First-principles data

Crystal; Symmetry; Theory; E_form [eV atom⁻¹]
NaZr3Te6; P-3m1; rev-vdW-DF2; -0.92
LiZr31Ga16; Fmm2; r2SCAN meta-GGA; -0.50
TiNb5C4; C2/m; r2SCAN meta-GGA; -0.66
Bi5Os2O12; C2/m; r2SCAN meta-GGA; -1.20
Rh3AuZn4; Pmmm; r2SCAN meta-GGA; -0.43
Nb8Fe; Fmmm; r2SCAN meta-GGA; 0.05
CoIn2; Fddd; r²SCAN+rVV10; 0.03
TiHCl; R-3m; r2SCAN meta-GGA; -1.13
YSc7Cr8Te8O48; P-1; r²SCAN+U; -2.34
Zr5Bi; Cmmm; r2SCAN meta-GGA; -0.16
Ti2Ga2Al; P4/m; r²SCAN+rVV10; -0.51
cubic Laves phase LuIr2; -; r2SCAN meta-GGA; -0.88